Sc5Ti4N7 (Cm) / r2SCAN / net magnetization: 0.00 μ_B/atom
trigonal PbInHf3B4 (#156) / r2SCAN / net magnetization: 0.00 μ_B/atom
rhombohedral Co2YSi4 (#166) / r2SCAN / net magnetization: 0.00 μ_B/atom
K2MoO(O2)F4 (Cmc21) / r²SCAN+rVV10 / net magnetization: 0.00 μ_B/atom